Calculated properties

an AlGaS2Se monolayer of the α-In2Se3 structure type, stacked S-Al-Se-Ga-S upward from the bottom (polar form with its fourfold metal at the bottom, uniform polarization reversal at fixed lattice) was studied in DFT (r2SCAN) (remark: not checked against measurements), where its switching barrier from the polar form equals 15.71 meV per 5-atom cell and its back-switching barrier from the reversed form equals 362.76 meV per 5-atom cell.